First-principles data

According to LDA on r2SCAN+rVV10 geometries, a free-standing HfO2 slab (parent phase: tetragonal P42/nmc, orientation: (101), cation layers: 5) (indexed with a = 3.6 Å, b = 3.6 Å, c = 5.2 Å, coverage of 1 HCl per 45 Å² on each surface) (remark: not checked against measurements; sensitive to the arrangement of H) has an absolute vacuum-level difference between the two surfaces of 0.00 eV.
At the r2SCAN on r2SCAN+rVV10 geometries level, an isolated slab with 6 metal-atom layers built from bulk non-polar Pbcn Hf0.5Zr0.5O2 in the (001) orientation (indexed using lattice parameters 5.0, 5.7 and 5.2 Å, alternating planes of hafnium and zirconium, uptake of 2 H2O per 28 Å² cell on each face) (remark: not checked against measurements; sensitive to the arrangement of H) shows an absolute vacuum-level difference between the two surfaces of 0.01 eV.